Simulation summary

Compound; Space group; Case; Method; Result
mercury vanadium oxide (HgV2O6); Cmce; -; r²SCAN+D4; calculated Eg^dir 2.56 eV
TmTa5B12; Pmmm; -; r2SCAN meta-GGA; volume 9.4 Å³/atom
Pb7Sb2F20; P-1; -; r²SCAN+rVV10; volume 16.4 Å³/atom
ordered AgGaTe1.5Se0.5; C2; -; r²SCAN+rVV10; "lattice thermal conductivity κa at room temperature from r2SCAN BTE calculations 1.04 W/(m K); phonon thermal conductivity along b at room temperature from r²SCAN Boltzmann transport calculations 1.09 W/(m K); c-axis κ_lat at room temperature from first-principles Boltzmann transport (r²SCAN) 1.09 W/(m K); cutoff MFP giving half of the total lattice thermal conductivity at room temperature by the BTE with the r2SCAN meta-GGA 21.5 nm; r2SCAN-BTE orientationally averaged lattice thermal conductivity at room temperature in the isotopically pure limit 1.06 W/(m K); four-phonon contribution to the total scattering rate of heat-carrying phonons at room temperature (BTE, r2SCAN) 25.2 %"
half-Heusler BiIrHf; -; -; r²SCAN+rVV10; "theoretical density 14.73 g/cm^3; decomposition energy (negative if stable) -4 meV/atom; atomization energy per atom 6.31 eV atom⁻¹; total DOS at the Fermi energy 0.00 per eV per atom"
Y4Co3Ga16 intermetallic; P4/mmm; (103)-oriented surface, spin-paired calculation; r2SCAN meta-GGA; surface energy 1.32 J/m2
KTiTaO5; Pnma; temperature: 300, bands: hse06, carriers: holes, doping: 19; derived from HSE06 and from r²SCAN's bands fitted to HSE06's (with spin-orbit coupling); calculated Eg (with SOC) 4.77 eV
Ba2Pd intermetallic; R-3m; -; r2SCAN meta-GGA; incompressibility 13 GPa
Nb2Ti2C3N; R-3m; (01-18)-oriented surface; r2SCAN meta-GGA; surface energy 1.58 J/m2
Zr2Ag5B2; P-3m1; -; r2SCAN meta-GGA; calculated bandgap 0.00 eV
potassium silver indium selenide (KAgIn2Se4); R-3m; -; r²SCAN+rVV10; "theoretical density 5.89 g/cm^3; atomization energy per atom 3.29 eV atom⁻¹"
CuMg2AlS4; Pmn21; (010) surface; r2SCAN meta-GGA; surface energy 0.61 J/m2
LaHg2 intermetallic; P6/mmm; -; r²SCAN, harmonic; "lowest zone-centre optical mode frequency calculated with r2SCAN (negative if imaginary) 45 cm-1; maximum Γ-point phonon frequency ω_max (r²SCAN, no non-analytic term correction) 116 cm-1; lowest cell-doubling phonon frequency (r2SCAN, negative if imaginary) 16 cm-1; highest phonon frequency calculated with r2SCAN 131 cm-1"
Si3As4O12; P1; -; r2SCAN meta-GGA; volume 14.9 Å³/atom
GaSiSe; R-3m; temperature: 300; r²SCAN+rVV10; "highest directional κL at room temperature (r2SCAN+vdW) 34.7 W/(m K); r2SCAN-BTE orientationally averaged lattice thermal conductivity at room temperature in the isotopically pure limit 26.20 W/(m K); four-phonon contribution to the total scattering rate of heat-carrying phonons at room temperature (BTE, r2SCAN) 10.5 %; cutoff MFP giving half of the total lattice thermal conductivity at room temperature by the BTE with the r2SCAN meta-GGA 169.4 nm; lattice thermal conductivity κa at room temperature from r2SCAN BTE calculations 34.74 W/(m K); phonon thermal conductivity along b at room temperature from r²SCAN Boltzmann transport calculations 34.74 W/(m K)"
Be6SiO8; P-42m; temperature: 300, mass of: Si, mass: 72.6; Boltzmann equation in r²SCAN, with Si's mass set to 72.6; "share of κ_lat due to interband phonon tunnelling at room temperature (r2SCAN, Boltzmann equation, mass substitution on one element) 0.44 %; Γ_4ph/Γ_total of heat-carrying phonons at room temperature (r2SCAN, BTE, mass of one element changed) 1.8 %; phonon mean free path at 50% cumulative lattice thermal conductivity at room temperature (BTE, r2SCAN, one element's mass changed) 112.3 nm; κL along a at room temperature (BTE, r2SCAN, one element's mass modified) 81.99 W/(m K); r2SCAN lattice thermal conductivity κ_lat in the b direction at room temperature from the Boltzmann transport equation with one element's mass altered 81.99 W/(m K); c-axis lattice thermal conductivity at room temperature from the Boltzmann transport equation in r2SCAN with the atomic mass of one element altered 72.69 W/(m K)"